Simulation summary

rhombohedral CuRh4Ge2 (R-3m) by r²SCAN → elastic constant C11 317 GPa, elastic constant C12 167 GPa, elastic constant C13 151 GPa, elastic constant C33 316 GPa, elastic constant C44 80.9 GPa, elastic constant C14 4.8 GPa
orthorhombic AlZn2Ba (Cmcm) by r²SCAN (remark: elastically unstable) → elastic constant C11 85.6 GPa, elastic constant C12 13.8 GPa, elastic constant C13 34.5 GPa, elastic constant C22 68.9 GPa, elastic constant C23 20.3 GPa, elastic constant C33 83.6 GPa
triclinic RuRhLa2O8 (P-1) by r²SCAN → elastic constant C11 87.2 GPa, elastic constant C12 82.2 GPa, elastic constant C13 65.5 GPa, elastic constant C22 198 GPa, elastic constant C23 81.6 GPa, elastic constant C33 214 GPa
ZnInAlSe4 (I-4) by r²SCAN+rVV10 → elastic constant C16 0.7 GPa
monoclinic NiAgCaF6 (C2/c) by r²SCAN+U → elastic constant C44 29.2 GPa, elastic constant C55 30.0 GPa, elastic constant C66 26.0 GPa, elastic constant C15 5.0 GPa, elastic constant C25 2.0 GPa, elastic constant C35 6.3 GPa
hexagonal Laves phase Be2Mo by r²SCAN → elastic constant C11 426 GPa, elastic constant C12 90.9 GPa, elastic constant C13 101 GPa, elastic constant C33 415 GPa, elastic constant C44 161 GPa
monoclinic TiCrTe4 (P2/m) by r²SCAN+rVV10 → elastic constant C11 63.8 GPa, elastic constant C12 18.9 GPa, elastic constant C13 22.2 GPa, elastic constant C22 74.6 GPa, elastic constant C23 19.5 GPa, elastic constant C33 33.1 GPa
monoclinic CuMgSe2O8 (P21/c) by r²SCAN → elastic constant C11 96.7 GPa, elastic constant C12 57.4 GPa, elastic constant C13 29.9 GPa, elastic constant C22 153 GPa, elastic constant C23 42.5 GPa, elastic constant C33 89.4 GPa
Cs2RuO4 (Pnma) by r²SCAN → elastic constant C44 6.5 GPa, elastic constant C55 11.8 GPa, elastic constant C66 10.4 GPa
monoclinic Al2Ag3Mg2 (C2/m) by r²SCAN → elastic constant C44 44.9 GPa, elastic constant C55 22.8 GPa, elastic constant C66 42.5 GPa, elastic constant C15 -0.8 GPa, elastic constant C25 0.2 GPa, elastic constant C35 20.2 GPa
orthorhombic Al2SrBa2Ge2 (Immm) by r²SCAN → elastic constant C11 97.8 GPa, elastic constant C12 14.4 GPa, elastic constant C13 17.7 GPa, elastic constant C22 63.6 GPa, elastic constant C23 20.3 GPa, elastic constant C33 63.6 GPa
tetragonal Ti4O5 (I4/m) by r²SCAN+U → elastic constant C16 -41.5 GPa
monoclinic C12H14Cl2N2Sn (P21/c) by r²SCAN+rVV10 → elastic constant C44 6.5 GPa, elastic constant C55 4.1 GPa, elastic constant C66 34.9 GPa, elastic constant C15 -1.6 GPa, elastic constant C25 2.7 GPa, elastic constant C35 -3.0 GPa
Nb2Ni3B2 (Cmmm) by r²SCAN → elastic constant C44 133 GPa, elastic constant C55 212 GPa, elastic constant C66 113 GPa
orthorhombic IrNi2La2 (Immm) by r²SCAN → elastic constant C44 2.2 GPa, elastic constant C55 6.1 GPa, elastic constant C66 46.8 GPa
triclinic CaFe2P4O14 (P-1) by r²SCAN+U → elastic constant C45 14.8 GPa, elastic constant C46 1.7 GPa, elastic constant C56 9.9 GPa
trigonal AlGaCu2O4 (P-3m1) by r²SCAN → elastic constant C11 286 GPa, elastic constant C12 88.2 GPa, elastic constant C13 101 GPa, elastic constant C33 556 GPa, elastic constant C44 36.5 GPa, elastic constant C14 -0.7 GPa
monoclinic Al4Cu2Ca3 (C2/m) by r²SCAN → elastic constant C46 -1.4 GPa
Ti5Sn3O (P63/mcm) by r²SCAN → elastic constant C11 224 GPa, elastic constant C12 92.8 GPa, elastic constant C13 72.6 GPa, elastic constant C33 241 GPa, elastic constant C44 66.7 GPa
rhombohedral Pd2Rh7La3 (R-3m) by r²SCAN → elastic constant C11 230 GPa, elastic constant C12 138 GPa, elastic constant C13 102 GPa, elastic constant C33 245 GPa, elastic constant C44 42.4 GPa, elastic constant C14 14.8 GPa
monoclinic Sn5Ru2Sc4 (P2/m) by r²SCAN → elastic constant C44 40.1 GPa, elastic constant C55 45.1 GPa, elastic constant C66 45.4 GPa, elastic constant C15 -11.4 GPa, elastic constant C25 1.0 GPa, elastic constant C35 -4.0 GPa
monoclinic Pb2KCl5 (P21/c) by r²SCAN+rVV10 → elastic constant C44 13.7 GPa, elastic constant C55 14.1 GPa, elastic constant C66 17.8 GPa, elastic constant C15 0.7 GPa, elastic constant C25 0.0 GPa, elastic constant C35 0.1 GPa
monoclinic TaHf2C2 (C2/c) by r²SCAN → elastic constant C44 134 GPa, elastic constant C55 187 GPa, elastic constant C66 112 GPa, elastic constant C15 -30.2 GPa, elastic constant C25 3.5 GPa, elastic constant C35 -3.2 GPa
orthorhombic SnTi12Sb3 (Pmmm) by r²SCAN → elastic constant C11 220 GPa, elastic constant C12 71.2 GPa, elastic constant C13 67.9 GPa, elastic constant C22 219 GPa, elastic constant C23 65.8 GPa, elastic constant C33 223 GPa